Computed values

Within OFR2, Pb substituting for In (site 2 of 2) in Sc3In2AlN6 (Amm2, orthorhombic) (8.33% Pb) is found to have a calculated widest gap near the Fermi level of 1.091 eV and a calculated gap between filled and empty levels of 0.000 eV.
Within DFT-r2SCAN, a neutral Cu monovacancy in AgCu2Al4 (R-3m, rhombohedral) (28-atom cell, from the pure elements) is found to have a defect formation energy of 0.87 eV.
Within DD-RSH-CAM, a neutral B-on-Ga antisite in GaBNP (P3m1) (36-atom cell) is found to have a calculated widest gap near the Fermi level of 1.289 eV and a calculated gap between filled and empty levels of 1.289 eV.
A sheet of Ga4SeS3 (C2/m) (2 layers) was studied in r²SCAN+D3(BJ)-ATM, where its electron affinity equals 3.61 eV.